Computed values

1. La3YPo4 [Pm-3m, cubic]: PBEsol (remark: doubtful: the cell and its end members may not have kept one structure) energy of mixing ΔE_mix (reference states: LaPo and YPo, both in space group Fm-3m) 17.84 meV per atom